DFT results

Formula; Space group; Functional; Calculated E_g (with SOC) [eV]
AgCeI6; P-1; r2SCAN+rVV10; 0.00
Pt2Rb3O6; R-3; r2SCAN; 0.00
PtPdTi2; P4/mmm; r2SCAN; 0.00
SrPdPtBi2; P21/m; r2SCAN+rVV10; 0.00
AgPt4Pd7; P-3m1; r2SCAN; 0.00
Ti8C3Sb2N3; P-3m1; r2SCAN; 0.00
AgSb3; R-3m; r2SCAN+rVV10; 0.00
SnCuSbTe3; P21/m; r2SCAN+rVV10; 0.00
ZnAuGe; F-43m; r2SCAN; 0.00
VW2Mo; Immm; r2SCAN; 0.00
CrHf3Te8; R-3m; r2SCAN+rVV10; 0.00
Pt2YGeSi; P4/nmm; r2SCAN; 0.00
Ga3Hf2; P4/m; r2SCAN; 0.00
AuPt4Fe; P4/mmm; r2SCAN; 0.00
Y8GeTe3Se3; R-3m; HSE06; 0.00
Al10Fe2Th; Cmcm; r2SCAN; 0.00
Sn6Te5Se; C2/m; HSE06; 0.00
SnMgCa; Pnma; HSE06; 0.00
EuAl2CmO6; Imm2; r2SCAN; 0.00
Te2Se; P63/mmc; HSE06; 0.00
Sr3W2N6; I4/mmm; HSE06; 0.00
CaTa4N6; Cmcm; HSE06; 0.00
ReAcH9; P63/mmc; HSE06; 0.00
Pd2SbTe3; P-3m1; HSE06; 0.00